Calculated properties

Compound, Space group, Case, Functional, Remark, Result
ordered In0.5Ga0.5S0.5Te0.5, P-6m2, -, r²SCAN+D3(BJ), -, a-axis length 3.951 Å; c-axis lattice parameter 16.75 Å
double perovskite GdO6RuSr2, -, "neutral point defect O(i), 40-atom supercell", r2SCAN, not the ground state, computed maximum gap around the Fermi energy 0.906 eV; computed energy gap between occupied and unoccupied states 0.906 eV
AgAlAu4Mg2, R-3m, "(11-20)-oriented surface, film thickness 6.8 Å", HSE06, -, computed band gap Eg 0.00 eV
Al5TaTi4, P2/m, -, EAM (force field), without LO-TO splitting, top zone-centre optical mode 276 cm-1
Cu6Zn5Ge, P2/m, -, PBEsol, without LO-TO splitting, top zone-centre optical mode 225 cm-1
CoFeNi4Pt3, Cm, -, r2SCAN, -, mean density of states in a window of roughly ±0.4 eV centred on EF 0.779 states/eV per atom; near-EF spin polarization -61.91 %; modulus of rigidity (Hill average) 92.85 GPa; isotropic Young's modulus in the Voigt–Reuss–Hill (VRH) scheme 244.5 GPa; highest spin moment of any atom 3.273 μB; alloy formation enthalpy from the C2/m parent compounds Co2Pt3Ni4 and Fe2Pt3Ni4 -10.03 meV atom⁻¹
ilmenite lithium niobate, -, "point defect Se(Nb), 1/8 substitution", r2SCAN, -, ΔE_sub 8.95 eV
AgAl2Ti, I-4m2, -, LDA, -, mean density of states in a window of roughly ±0.4 eV centred on EF 0.817 states/eV per atom
HfPtSr, P4/nmm, "(100)-oriented surface, film thickness 7.0 Å", LDA, -, mean density of states in a window of roughly ±0.2 eV centred on EF 1.236 states/eV per atom
TiFe2Al5, I4/mmm, "(100) surface, 3.9 Å film", PBEsol, -, near-EF spin polarization -13.12 %; highest spin moment of any atom 2.190 μB
SSc6Sn2, P-3m1, -, HSE06, -, mean density of states in a window of roughly ±0.4 eV centred on EF 0.706 states/eV per atom
Be2Zr, P6/mmm, -, r²SCAN+D3(BJ), -, ΔEf -0.18 eV per atom
H6Rb3Rh, Fm-3m, "(110)-oriented surface, film thickness 6.1 Å", HISS, -, computed band gap Eg 3.50 eV
CuHfPd, P4/mmm, -, optPBE-vdW, -, mean density of states in a window of roughly ±0.4 eV centred on EF 0.471 states/eV per atom
Sc5Zn4Al, P4/mmm, "(101) surface, 13.0 Å film", vdW-DF3-opt2, -, work function Φ 3.82 eV
Ni3TeO6-type FeMn2O6W, -, "neutral point defect Mn(W), 40-atom supercell", r2SCAN, -, average outward relaxation of the first-neighbor shell around the defect 0.007 Å; maximum atomic displacement in the host lattice 0.139 Å
ThZrTiO6, Cm, "neutral Th vacancy, 36-atom cell", r2SCAN, doubtful, computed maximum gap around the Fermi energy 1.960 eV
KP2Rh2, I4/mmm, "(100)-oriented surface, film thickness 7.8 Å", PBEsol, -, work function Φ 4.33 eV
CaIrRuSi2, I-4m2, -, PBEsol, -, mean density of states in a window of roughly ±0.2 eV centred on EF 0.498 states/eV per atom; modulus of rigidity (Hill average) 81.51 GPa; isotropic Young's modulus in the Voigt–Reuss–Hill (VRH) scheme 205.3 GPa; c11 265.5 GPa; c12 109.0 GPa; c13 87.37 GPa
Ba2SrTi3O9, Cm, "K substituting for Ba, 1 in 4", PET-MAD-S 1.6 (machine-learned potential), -, ΔE_sub 3.81 eV
CuO2Rb, C2/c, "(100)-oriented surface, film thickness 15.9 Å", HSEsol, -, computed direct band gap 2.263 eV
ordered Ba0.2Sr0.8O, C2/m, "(010)-oriented surface, film thickness 5.5 Å", r2SCAN, -, ionization potential 2.86 eV
ordered In0.125Ga0.875, I4/mmm, -, HSE06, doubtful: the cell and its end members may not have kept one structure, "mixing enthalpy (reference states: In and Ga, both in space group I4/mmm) 25.76 meV atom⁻¹"
L12 Ir3Ta, Pm-3m, "point defect Sc(Ta), 1/8 substitution", r2SCAN, doubtful, ΔE_sub -0.25 eV